ReSSe [R3m] by LDA → near-Fermi-level density of states (DOS, window half-width ≈ 0.2 eV) 0.668 states/eV per atom, average vF 3.594 10⁵ m/s
NiCu2Zn [P4/mmm] by revPBE → near-Fermi-level density of states (DOS, window half-width ≈ 0.2 eV) 0.289 states/eV per atom, average vF 6.228 10⁵ m/s
WRu4Ir [Amm2], -3.6% uniaxial deformation along [100], cell otherwise fixed by PBEsol → near-Fermi-level density of states (DOS, window half-width ≈ 0.2 eV) 0.780 states/eV per atom, strain energy 41.20 meV atom⁻¹, uniaxial tensile stress (negative in compression) -27.52 GPa
Pt2STe, free-standing 2D crystal, uniaxially strained by -1% along a shortest lattice vector by r2SCAN → near-Fermi-level density of states (DOS, window half-width ≈ 0.2 eV) 0.521 states/eV per atom
Ta2NbWMo2 [Cmm2], biaxial ε∥ = +1%, (100) plane by r²SCAN+SOC → near-Fermi-level density of states (DOS, window half-width ≈ 0.2 eV) 0.696 states/eV per atom
Cd2SSe [P4/nmm] by LDA (remark: doubtful) → near-Fermi-level density of states (DOS, window half-width ≈ 0.2 eV) 0.145 states/eV per atom
Ir3Cu5 [Cmm2] by PW91 → near-Fermi-level density of states (DOS, window half-width ≈ 0.2 eV) 0.694 states/eV per atom
zirconium dichloride [Fm-3m] by PBEsol → near-Fermi-level density of states (DOS, window half-width ≈ 0.2 eV) 1.677 states/eV per atom, average vF 1.607 10⁵ m/s, Drude plasma energy ħω_p averaged over directions 2.684 eV, orientationally averaged ρλ figure of merit 11.70 10⁻¹⁶ Ω m²
iron [Fm-3m] by RPBE (remark: doubtful) → near-Fermi-level density of states (DOS, window half-width ≈ 0.2 eV) 1.794 states/eV per atom, average vF 3.469 10⁵ m/s, polycrystalline shear modulus in the Voigt-Reuss-Hill approximation 163.6 GPa, Young's modulus E in the Hill approximation 407.4 GPa, elastic stiffness constant C11 397.9 GPa, elastic stiffness constant C12 200.9 GPa [observed: Fe (bcc, Im-3m): shear modulus = 81.6 GPa; Fe (ferrite, Im-3m): Young's modulus = 206 GPa]
LaPd5 [P6/mmm], biaxial ε∥ = -3%, (0001) plane by PBEsol → near-Fermi-level density of states (DOS, window half-width ≈ 0.2 eV) 0.712 states/eV per atom
HfNiSi2 [Pmma], at 3 GPa by PBE → near-Fermi-level density of states (DOS, window half-width ≈ 0.2 eV) 0.444 states/eV per atom
PtPdGeSi [Pmc21] by RPBE → near-Fermi-level density of states (DOS, window half-width ≈ 0.2 eV) 0.277 states/eV per atom
MoReSe4 [P-6m2] by LDA → near-Fermi-level density of states (DOS, window half-width ≈ 0.2 eV) 0.563 states/eV per atom
NiAl2 [P-3m1], -2.4% uniaxial deformation along [0001], cell otherwise fixed by PW91 → near-Fermi-level density of states (DOS, window half-width ≈ 0.2 eV) 0.402 states/eV per atom
LaBiTi2O6 [P4/mmm], at 8 GPa by PBEsol → near-Fermi-level density of states (DOS, window half-width ≈ 0.2 eV) 0.565 states/eV per atom
PtIrGeSi [P4mm] by PBEsol → near-Fermi-level density of states (DOS, window half-width ≈ 0.2 eV) 0.387 states/eV per atom, average vF 5.190 10⁵ m/s
PbCdSnTe4 [R3m], -1.5% uniaxial strain along [0001] by rev-vdW-DF2 → near-Fermi-level density of states (DOS, window half-width ≈ 0.2 eV) 0.583 states/eV per atom
InNaO [P4/mmm], biaxial ε∥ = -2.4%, (001) plane by PBE+rVV10L → near-Fermi-level density of states (DOS, window half-width ≈ 0.2 eV) 0.217 states/eV per atom, average vF 5.714 10⁵ m/s, strain energy 6.694 meV atom⁻¹, half-trace of the in-plane stress tensor (compression negative) -2.587 GPa
Ti5CN4 [C2/m] by WC → near-Fermi-level density of states (DOS, window half-width ≈ 0.2 eV) 0.357 states/eV per atom
HfTiW2Mo2 [Imm2], biaxial ε∥ = -1%, (001) plane by PBEsol → near-Fermi-level density of states (DOS, window half-width ≈ 0.2 eV) 0.487 states/eV per atom, strain energy 3.653 meV atom⁻¹, half-trace of the in-plane stress tensor (compression negative) -3.070 GPa
Ga2TeS [R-3m] by PBE → near-Fermi-level density of states (DOS, window half-width ≈ 0.2 eV) 0.451 states/eV per atom, average vF 7.999 10⁵ m/s
MnIn2TiO6 [P-6m2], -3% uniaxial deformation along [11-20], cell otherwise fixed by revPBE (remark: doubtful: the average over energy may be far from the value at the Fermi level itself, and can even change the other way) → near-Fermi-level density of states (DOS, window half-width ≈ 0.2 eV) 0.311 states/eV per atom, electron spin polarization in an energy window around EF 13.82 %
ZrTaSi2 [Amm2], keeping the TiTaSi2 lattice by PBE → near-Fermi-level density of states (DOS, window half-width ≈ 0.2 eV) 0.499 states/eV per atom, average vF 5.900 10⁵ m/s
AuCrTe2 [P-3m1], +2% biaxial strain in the (11-20) plane, other dimensions held by PBE → near-Fermi-level density of states (DOS, window half-width ≈ 0.2 eV) 0.366 states/eV per atom, average vF 5.056 10⁵ m/s, electron spin polarization in an energy window around EF 31.06 %, maximum local spin moment 3.282 μB, strain energy 8.076 meV atom⁻¹, half-trace of the in-plane stress tensor (compression negative) 2.614 GPa